Simulation summary

compound  system  method  remark  log10 of the reaction probability per collision from the gas (300 °C, if the layer doesn't block it)
reaction Mo((CH3)3CN)2(N(CH3)2)2* → Mo((CH3)3CN)2(CH3NCH2)(N(CH3)2)* + H* on Mo(321) precovered with 3.0 N(CH3)2 per nm²  1.67 nm² cell  harmonic transition-state theory on optB88-vdW//rev-vdW-DF2  the same calculation in rev-vdW-DF2 missed its lab check on clean surfaces' barriers; any barrier to entering the layer is left out; may be too fast, as any rise to the separated fragments isn't counted; further bonds break past the saddle  -16.6
the reaction RuCl4* → RuCl3* + Cl* on Ru(0001) precovered with 5.9 Cl per nm²  1.02 nm² cell  harmonic transition-state theory on optB88-vdW//rev-vdW-DF2  the same calculation in rev-vdW-DF2 missed its lab check on clean surfaces' barriers; the barrier may be too high, as the path starts above the reactants' lowest state; any barrier to entering the layer is left out; only an estimate, as no saddle converged; may be too fast, as any rise to the separated fragments isn't counted  0.0